{"compound": "trigonal Hg2SSe", "space_group": "#156", "method": "Stillinger-Weber (force field)", "volume per atom [Å3/atom]": 26.6}
{"compound": "Ni6BGa2", "space_group": "P-62m", "method": "r²SCAN", "N(E_F) [states/eV per atom]": 0.622}
{"compound": "orthorhombic AgInSeS", "space_group": "#24", "system": "(010) in-plane biaxial strain of +1%", "method": "GGA-PBE", "volume per atom [Å3/atom]": 27.1}
{"compound": "trigonal Cd2AsCl", "space_group": "#156", "method": "CHGNet 0.3.0 (machine-learned potential)", "lowest q = 0 optical phonon frequency ν_opt (minus sign if imaginary) [cm^-1]": 24.56}